Calculated properties

formula	symmetry	theory	remark	energy of mixing from In3AlSb3As and Ga3AlSb3As in the Cm structure [meV/atom]
In2GaAlSb3As	P1	SCAN	doubtful: it includes the strain energy of another functional's geometry	1.785